Computed values

MoCl5 adsorbed on a full inhibitor layer of (dimethylamino)trimethylsilane (bound by SiMe3(NMe2) → SiC5H14N* + ½ H2; 0.9 per nm²) on bare Pnma-NiSi(010) (b < a, c) (1.13 nm² supercell) was studied in r2SCAN+rVV10 (remark: not checked against measurements; includes a rearrangement of the surface; the slab has a lower form), where its molecular adsorption energy, E(surface + molecule) − E(surface) − E(molecule) equals -4.07 eV.
Within optB88-vdW//r2SCAN+rVV10, the reaction O-[C6H11]* + Ru(EtCp)2 → O-Ru(EtCp)* + [C6H11]EtCp (Ru(EtCp)2 = bis(ethylcyclopentadienyl)ruthenium) at a full inhibitor layer of 3-hexyne (bound by hexyne + H* → C6H11*; 2.8 per nm²), less one molecule per cell, on Cu2O(100) model of the Cu native oxide, with 5.6 bridging OH sites per nm² (1.43 nm² supercell) (remark: not checked against measurements) is found to have a ΔE_r for forming the adsorbed products from the non-interacting reactants of 1.09 eV and a reaction energy to the fully separated products, referenced to the separated reactants of 1.54 eV.
Within transition-state theory on ωB97M-V//r2SCAN+rVV10, the reaction [C6H5O]* + Ru(tmm)(CO)3 → [C6H5O]Ru(tmm)(CO)2* + CO (Ru(tmm)(CO)3 = tricarbonyl(trimethylenemethane)ruthenium) at a full inhibitor layer of phenol (bound by phenol + OH* → C6H5O* + H2O; 4.1 per nm²) on amorphous SiO2 with 4.1 OH per nm² (1.45 nm² cell, gas at 10 Pa) (remark: not checked against measurements; from a constrained structure, not a true saddle; one patch of a glass that a learned potential made; the slab has a lower form; with estimated vibrations) is found to have an Arrhenius activation energy at 250 °C, relative to the adsorbed state of 4.42 eV, a log k (base 10, k in s⁻¹) for the surface reaction from the adsorbed state at 250 °C of -30.7 and a log10 of the reaction probability at 250 °C of -43.1.
Within transition-state theory on HSE06-D3(BJ)//r2SCAN+rVV10, the reaction [C3H3N2]H* + Hf(NMe2)4 → [C3H3N2]Hf(NMe2)3* + HNMe2 (Hf(NMe2)4 = tetrakis(dimethylamido)hafnium) at a full inhibitor layer of imidazole (bound by imidazole + OH* → C3H3N2* + H2O; 3.3 per nm²) on amorphous HfO2 with 6.7 OH per nm² (1.19 nm² cell, gas at 10 Pa) (remark: not checked against measurements; one patch of a glass that a learned potential made; with estimated vibrations) is found to have a log10 of net reaction events per site per second at 150 °C, disregarding competing reactions of 4.1, a log10 of net reaction events per site per second at 250 °C, disregarding competing reactions of 4.0 and a log10 of net reaction events per site per second at 350 °C, disregarding competing reactions of 3.1.
Within optB88-vdW//r2SCAN+rVV10, dicarbonyl(cyclopentadienyl)(ethyl)ruthenium adsorbed on OH-terminated disordered RuO2 layer on Ru(0001) at 3.8 OH/nm², modelling native ruthenium oxide (1.57 nm² supercell) (remark: not checked against measurements; its electronic state is in doubt; one patch of a glass that a learned potential made) is found to have a molecular adsorption energy, E(surface + molecule) − E(surface) − E(molecule) of -1.09 eV.
Within r2SCAN+rVV10, the reaction AlMe2(OiPr) → AlC4H10O* + CH3* (AlMe2(OiPr) = isopropoxodimethylaluminium) at a full inhibitor layer of butanethiol (bound by BuSH → C4H9S* + ½ H2; 6.1 per nm²), less one molecule per cell, on bare W(110) surface (1.48 nm² supercell) (remark: the inhibitors move aside, over an unknown barrier; the reference layer relaxed to a lower form) is found to have a length of the reacting Al–C bond in the transition-state structure of 2.81 angstrom, a length of the reacting Al–W bond in the transition-state structure of 2.79 angstrom and a length of the reacting C–W bond in the transition-state structure of 2.33 angstrom.
Within r2SCAN+rVV10, the reaction HfCp(OMe)3 → Hf(C5H5)(OMe)2* + OMe* (HfCp(OMe)3 = (cyclopentadienyl)trimethoxohafnium) at a full inhibitor layer of acetylacetone (enol) (bound by Hacac → C5H7O2* + ½ H2; 2.7 per nm²), less one molecule per cell, on bare Cu(111) surface (1.48 nm² supercell) (remark: not checked against measurements; the inhibitors move aside, over an unknown barrier) is found to have a ΔE_r for forming the adsorbed products from the non-interacting reactants of -0.41 eV.
The reaction AlHMe2 → C2H6Al* + H* (by C-H scission, on the surface's metal atoms; AlHMe2 = hydridodimethylaluminium) at a full inhibitor layer of butanethiol (bound by BuSH → C4H9S* + ½ H2; 5.6 per nm²) on clean TiN(100) surface (1.78 nm² supercell) was studied in r2SCAN+rVV10 (remark: an unconfirmed saddle; other bonds change too; the inhibitors move aside, over an unknown barrier; the reference layer relaxed to a lower form), where its transition-state Bader charge of the reacting Ti atom equals 1.93 e, its transition-state Bader charge of the reacting C atom equals -1.15 e and its transition-state Bader charge of the reacting H atom equals 0.35 e.
Within optB88-vdW//r2SCAN+rVV10, the reaction C5H7N2* + H2O → IMe + OH* at a full inhibitor layer of 1,3-dimethylimidazol-2-ylidene (bound by IMe → C5H7N2* + ½ H2; 3.8 per nm²) on bare Ru(0001) (1.57 nm² cell) (remark: r2SCAN+rVV10 missed its lab check on layers' densities and losses) is found to have an activation barrier from the adsorbed state of 1.47 eV, a transition-state energy relative to the separated reactants of 0.97 eV, a ΔE_r for forming the adsorbed products from the non-interacting reactants of 0.34 eV, a reaction energy to the fully separated products, referenced to the separated reactants of 1.95 eV, an overall reaction energy, separated reactants to separated products (annealed surface) of 1.28 eV and an E_des of the gaseous product of 1.61 eV.
Within transition-state theory on HSE06-D3(BJ)//r2SCAN+rVV10, the reaction [C5H4N]H* + Ru(EtCp)2 → [C5H4N]Ru(EtCp)* + EtCpH (Ru(EtCp)2 = bis(ethylcyclopentadienyl)ruthenium) at a full inhibitor layer of pyridine (bound by pyridine → C5H4N* + H*; 2.0 per nm²), less one molecule per cell, on amorphous MoO3 with 4.1 OH per nm² (a model of molybdenum's native oxide) (1.46 nm² cell, gas at 10 Pa) (remark: not checked against measurements; a structure isn't fully relaxed; from a constrained structure, not a true saddle; one patch of a glass that a learned potential made; with estimated vibrations) is found to have a log k (base 10, k in s⁻¹) for the surface reaction from the adsorbed state at 250 °C of -20.5.
The reaction Ru(cymene)(chd·H)* + H2 → RuH(cymene)* + chd·H2 on β-Si3N4(0001) with 6.0 OH and 6.0 NH per nm², carrying the product of O-H* + Ru(cymene)(chd) → O-Ru(cymene)(chd·H)* (10 Pa gas pressure, 1.50 nm² cell) was studied in transition-state theory on r2SCAN+rVV10 (remark: not checked against measurements; a lower path may exist; the saddle may be that of another motion; the slab has a lower form), where its Arrhenius activation energy at 250 °C, relative to the adsorbed state equals 0.65 eV, its log10 of the prefactor of the reaction from the adsorbed state in s⁻¹ at 250 °C equals 13.2, its log k (base 10, k in s⁻¹) for the surface reaction from the adsorbed state at 250 °C equals 7.0, its log10 of the reverse rate constant in s⁻¹ at 250 °C equals 5.7 and its log10 of the reaction probability at 250 °C equals -6.2.
Within transition-state theory on optB88-vdW//r2SCAN+rVV10, the reaction Mo(CO)6 → Mo(CO)6* (between the inhibitors) at a full inhibitor layer of iodoethane (bound by EtI → C2H5* + I*; 2.6 per nm²), less one molecule per cell, on bare Mo(110) surface (10 Pa gas pressure, 1.54 nm² cell) (remark: not checked against measurements; from a constrained structure, not a true saddle; the inhibitors move aside, over an unknown barrier; the top is only an upper limit; the top may be a constrained point on the way into the layer; with estimated vibrations) is found to have a log10 of the reverse rate constant in s⁻¹ at 250 °C of -10.6 and a log10 of the reaction probability at 250 °C of 0.0.
The reaction Hf(OiPr)4 → C12H27HfO4* + H* (by C-H scission, on the surface's metal atoms; Hf(OiPr)4 = tetraisopropoxohafnium) on uncovered cubic TaN(100) in a distorted form (1.54 nm² supercell) was studied in optB88-vdW//r2SCAN+rVV10 (remark: not checked against measurements; a structure isn't fully relaxed; its electronic state is in doubt; the ideal slab's distortion is peculiar to this cell), where its ΔE_r for forming the adsorbed products from the non-interacting reactants equals -5.03 eV.
MoO2Cl2 adsorbed on a full inhibitor layer of butylsilane (bound by SiH3(nBu) + H* → SiC4H11* + H2; 2.7 per nm²), less one molecule per cell, on amorphous Al2O3 surface with an OH density of 7.2 nm⁻² (1.11 nm² supercell) was studied in optB88-vdW//r2SCAN+rVV10 (remark: not checked against measurements; one patch of a glass that a learned potential made; the slab has a lower form), where its molecular adsorption energy, E(surface + molecule) − E(surface) − E(molecule) equals -0.72 eV.
Within HSE06-D3(BJ)//r2SCAN+rVV10, the reaction GeCl4 → GeCl3* + Cl* (opening one of the surface's Si-Si bonds) on Si(110):H with one Si–H bond per top-layer atom (1.25 nm² supercell) (remark: r2SCAN+rVV10 missed its lab check on barriers; a lower path may exist; a structure isn't fully relaxed) is found to have an activation barrier from the adsorbed state of 3.16 eV and a transition-state energy relative to the separated reactants of 2.73 eV.
The reaction Hf(NMe2)4 → Hf(NMe2)3* + NMe2* (Hf(NMe2)4 = tetrakis(dimethylamido)hafnium) on pristine tetragonal W2N(001) adopting the β-Mo2N structure (10 Pa gas pressure, 1.46 nm² cell) was studied in transition-state theory on optB88-vdW//r2SCAN+rVV10 (remark: r2SCAN+rVV10 missed its lab check on sticking probabilities; its electronic state is in doubt; the product can fall back, so it assumes a further step that takes 1 s; the saddle may be that of another motion; the slab has a lower form; with estimated vibrations), where its log10 of net reaction events per site per second at 150 °C, disregarding competing reactions equals -2.4, its log10 of net reaction events per site per second at 250 °C, disregarding competing reactions equals -2.0, its log10 of net reaction events per site per second at 350 °C, disregarding competing reactions equals -1.7 and its log10 of net reaction events per site per second at 450 °C, disregarding competing reactions equals -1.5.
Within transition-state theory on HSE06-D3(BJ)//r2SCAN+rVV10, tricarbonyl(trimethylenemethane)ruthenium adsorbed on a full inhibitor layer of ethanol (bound by EtOH + OH* → C2H5O* + H2O; 4.5 per nm²), less one molecule per cell, on hydroxylated ZrO2(-111) in the monoclinic phase, with 4.5 bridging OH/nm² (10 Pa gas pressure, 1.33 nm² cell) (remark: not checked against measurements; with estimated vibrations) is found to have a log10 of the equilibrium fractional coverage of the molecular (non-dissociated) precursor state at 250 °C, ignoring its reactions of -4.9.
The reaction Mo(CO)6 → Mo(CO)5* + CO on OH/H-terminated Si0.5Ge0.5(100) (Si-OH and Ge-H on every dimer, alternating from side to side along the row) (1.22 nm² supercell) was studied in optB88-vdW//r2SCAN+rVV10 (remark: r2SCAN+rVV10 missed its lab check on barriers; one random arrangement of the alloy), where its activation barrier from the adsorbed state equals 1.23 eV and its transition-state energy relative to the separated reactants equals 0.53 eV.
Within HSE06-D3(BJ)//r2SCAN+rVV10, the reaction Ru(EtCp)(C7H8)* + H2 → RuH(C7H8)* + EtCpH on wurtzite CoO(0001) with 5.7 bridging OH per nm² (a model of cobalt's native oxide), carrying the product of Ru(EtCp)2 → C14H17Ru* + H* (by C-H scission, and then H2O leaves to the gas, taking the surface's OH with it) (1.40 nm² supercell) (remark: not checked against measurements; the precursor's own reaction is doubtful) is found to have a ΔE_r for forming the adsorbed products from the non-interacting reactants of 1.42 eV and an overall reaction energy, separated reactants to separated products (annealed surface) of 1.89 eV.
The reaction Ru(CO)3(chd·H)* + H2 → RuH(CO)3* + chd·H2 on amorphous TiO2 with 4.1 OH per nm², carrying the product of O-H* + Ru(chd)(CO)3 → O-Ru(CO)3(chd·H)* (1.46 nm² cell, gas at 10 Pa) was studied in transition-state theory on ωB97M-V//r2SCAN+rVV10 (remark: not checked against measurements; one patch of a glass that a learned potential made), where its log10 of net reaction events per site per second at 150 °C, disregarding competing reactions equals -7.8, its log10 of net reaction events per site per second at 250 °C, disregarding competing reactions equals -5.7, its log10 of net reaction events per site per second at 350 °C, disregarding competing reactions equals -4.2 and its log10 of net reaction events per site per second at 450 °C, disregarding competing reactions equals -3.2.